First-principles data

According to DFT-PBE, orthorhombic ordered AlP0.5As0.25Sb0.25 (Pmm2) (at a pressure of 6 GPa) has a d_max from Al to its first coordination shell of 2.578 angstrom and a ΔV/V_0 of -7.209 %.